DFT results

YMg3Ni8 (R3m)
functional: r2SCAN
σ_abs/V for a small spherical nanoparticle in water at λ = 400–700 nm: 22 μm²/μm³
σ_abs/V for a small spherical nanoparticle in water at λ = 700–1350 nm: 4.7 μm²/μm³

MgNb4Ir5 (P4/mmm)
functional: r2SCAN
σ_abs/V for a small spherical nanoparticle in water at λ = 400–700 nm: 9.3 μm²/μm³
σ_abs/V for a small spherical nanoparticle in water at λ = 700–1350 nm: 6.4 μm²/μm³

PuH2 (Fm-3m)
functional: r2SCAN
σ_abs/V for a small spherical nanoparticle in water at λ = 400–700 nm: 21 μm²/μm³
σ_abs/V for a small spherical nanoparticle in water at λ = 700–1350 nm: 6.0 μm²/μm³

CaY5Ag6 (Cmmm)
functional: r2SCAN
σ_abs/V for a small spherical nanoparticle in water at λ = 400–700 nm: 37 μm²/μm³
σ_abs/V for a small spherical nanoparticle in water at λ = 700–1350 nm: 6.5 μm²/μm³

MgPd2Ga2 (P4/mbm)
functional: r2SCAN
σ_abs/V for a small spherical nanoparticle in water at λ = 400–700 nm: 17 μm²/μm³
σ_abs/V for a small spherical nanoparticle in water at λ = 700–1350 nm: 4.9 μm²/μm³

Sc2ZrZn8 (Immm)
functional: r2SCAN
σ_abs/V for a small spherical nanoparticle in water at λ = 400–700 nm: 16 μm²/μm³
σ_abs/V for a small spherical nanoparticle in water at λ = 700–1350 nm: 5.5 μm²/μm³

Tm5S7 (C2/m)
functional: r2SCAN
σ_abs/V for a small spherical nanoparticle in water at λ = 400–700 nm: 2.9 μm²/μm³
σ_abs/V for a small spherical nanoparticle in water at λ = 700–1350 nm: 11 μm²/μm³

AgPdO3 (Cmmm)
functional: r2SCAN
σ_abs/V for a small spherical nanoparticle in water at λ = 400–700 nm: 14 μm²/μm³
σ_abs/V for a small spherical nanoparticle in water at λ = 700–1350 nm: 4.4 μm²/μm³

Pd4AuSn (C2/m)
functional: r2SCAN
σ_abs/V for a small spherical nanoparticle in water at λ = 400–700 nm: 21 μm²/μm³
σ_abs/V for a small spherical nanoparticle in water at λ = 700–1350 nm: 4.7 μm²/μm³

Ba2RhPt3Sb4 (P-4m2)
functional: r2SCAN
σ_abs/V for a small spherical nanoparticle in water at λ = 400–700 nm: 23 μm²/μm³
σ_abs/V for a small spherical nanoparticle in water at λ = 700–1350 nm: 7.3 μm²/μm³

Sc4PtCu3 (P4/mmm)
functional: r2SCAN
σ_abs/V for a small spherical nanoparticle in water at λ = 400–700 nm: 28 μm²/μm³
σ_abs/V for a small spherical nanoparticle in water at λ = 700–1350 nm: 8.3 μm²/μm³

YPd6Zn5 (Cmmm)
functional: r2SCAN
σ_abs/V for a small spherical nanoparticle in water at λ = 400–700 nm: 19 μm²/μm³
σ_abs/V for a small spherical nanoparticle in water at λ = 700–1350 nm: 4.8 μm²/μm³

MgIn2Ga6 (P6/mmm)
functional: r2SCAN
σ_abs/V for a small spherical nanoparticle in water at λ = 400–700 nm: 9.2 μm²/μm³
σ_abs/V for a small spherical nanoparticle in water at λ = 700–1350 nm: 2.6 μm²/μm³

MgZn2Ga7 (Cmmm)
functional: r2SCAN
σ_abs/V for a small spherical nanoparticle in water at λ = 400–700 nm: 5.7 μm²/μm³
σ_abs/V for a small spherical nanoparticle in water at λ = 700–1350 nm: 2.0 μm²/μm³

Sc4AsTe2Se (P2/m)
functional: r2SCAN
σ_abs/V for a small spherical nanoparticle in water at λ = 400–700 nm: 15 μm²/μm³
σ_abs/V for a small spherical nanoparticle in water at λ = 700–1350 nm: 13 μm²/μm³

MnPd5P (P4/mmm)
functional: r2SCAN
σ_abs/V for a small spherical nanoparticle in water at λ = 400–700 nm: 15 μm²/μm³
σ_abs/V for a small spherical nanoparticle in water at λ = 700–1350 nm: 4.7 μm²/μm³